| Crystal | Symmetry | Case | Functional | ⟨d(N–O)⟩ over 2 O neighbors of the defect N [Å] |
|---|---|---|---|---|
| ordered Hf0.5Zr0.5O2 | Pc, no. 7 | Mg on the Hf site neighboring N on the O site, polar orthorhombic phase, Hf and Zr in alternate (001) planes, charge +3, at a 3-fold site of O, C1 symmetry | PBEsol at r2SCAN's lattice | 1.270 |